Crystal	Case	Theory	Remark	Relaxed depth of the retained F below the topmost host atom (negative if above) [angstrom]	Number of original slab bonds still broken between the remaining atoms after relaxation	N_new, new bonds in the slab between remaining atoms after relaxing
Si(100)-(2×1) with Cl-saturated dimers (1 Cl on each dimer Si)	one impact of a neutral 5 eV F atom, incident along the normal, on a line that passes 1.91 Å from Si 1.2 Å below the top and 0.14 Å from Si 2.5 Å below the top, slab at 0 K	r²SCAN molecular dynamics	not checked against measurements; one trajectory, not a mean	1.4	1	0.00